DFT results

With HSE06 hybrid DFT, we obtain for Ni on Si's site near the interface of pseudomorphic Si0.75Ge0.25 on Si(001) (1.9 Å into Si from interface 1, 4-fold Si-coordinated site) (remark: one site in one model; one charge is only metastable) a vertical level above valence band of Si0.75Ge0.25 (charge +1 to 0) of -0.02 eV, a relaxation energy after the vertical transition (charge +1 to 0) of 0.14 eV and a mass-weighted displacement ΔQ between the charge states (+1/0) of 2.2 amu^½ Å.